LDA (VWN) gives ZrSnS<sub>3</sub>Se (P3m1) (at 4.5 GPa) a calculated band gap of 0.17 eV.

PBE0 gives cubic SrTiO<sub>3</sub> (started as Pmmm) a calculated band gap of 4.18 eV. Measurements on it find a band gap of 3.2 eV (cubic perovskite).

LDA gives ZrTa<sub>2</sub>Si<sub>6</sub> (C222) a calculated band gap of 0.00 eV.

PBEsol predicts that rhombohedral BaTiO<sub>3</sub> (R3m) has a calculated band gap of 2.33 eV. When BaTiO3 (perovskite, P4mm) is measured, the band gap is 3.3 eV (approximate).

LDA gives BaSrZr<sub>2</sub>O<sub>6</sub> (Amm2) a calculated band gap of 3.12 eV.

GW (G₀W₀@PBE) predicts that tetragonal WO<sub>3</sub> (P4/nmm) (+1% uniaxial strain along [110]) has a calculated band gap of 1.12 eV. In experiments on unstrained WO3 (phase not stated), the band gap is 2.7 eV (indirect, approximate).

PBE predicts that GeSi<sub>4</sub>C<sub>5</sub> (P3m1) (+1% biaxial strain in the (0001) plane, other dimensions held) has a calculated band gap of 1.45 eV.

optB88-vdW gives perovskite KNiF3 (Pm-3m) (remark: doubtful) a calculated band gap of 0.00 eV. Experiment gives it a band gap of 6.2 eV (cubic perovskite, approximate value).

PBE gives Zn2GeP2Br2 (C2) (on the lattice of Zn2GeP2I2) a calculated band gap of 1.01 eV.

GW (G₀W₀@PBE) gives LiOH (P4/nmm) (+1.5% uniaxial strain along [100], other dimensions held) a calculated band gap of 7.43 eV.

vdW-DF-cx gives Zn<sub>2</sub>PBr (R3m) (+1.12% shear strain between [11-20] and [1-100]) (remark: doubtful: so small a gap may close between the k-points) a calculated band gap of 0.08 eV.

LAK predicts that HfVO4 (P-4m2) has a calculated band gap of 0.00 eV.